DFT results

At the r2SCAN+rVV10 level, amorphous Sb18Ge14Te51Se17 (remark: a learned potential made the glass; this method failed its lab check; its conductivities tend to be low) shows a Allen-Feldman thermal conductivity at 300 K of 0.135 W/(m K) and a thermal diffusivity at 300 K of 0.114 mm²/s.

At the r2SCAN+rVV10 level, glassy As9Ge16P7Se68 (remark: a learned potential made the glass; this method failed its lab check; its conductivities tend to be low) shows a Allen-Feldman thermal conductivity at 300 K of 0.142 W/(m K) and a thermal diffusivity at 300 K of 0.109 mm²/s.

According to r2SCAN+rVV10, glassy Ta0.44Si0.37Hf0.19O2.22 (remark: a learned potential made the glass; this method failed its lab check; its conductivities tend to be low) has a Allen-Feldman thermal conductivity at 300 K of 0.603 W/(m K) and a thermal diffusivity at 300 K of 0.296 mm²/s.

At the r2SCAN+rVV10 level, glassy In18Sb6Se76 (remark: a learned potential made the glass; this method failed its lab check; its conductivities tend to be low) shows a Allen-Feldman thermal conductivity at 300 K of 0.169 W/(m K) and a thermal diffusivity at 300 K of 0.124 mm²/s.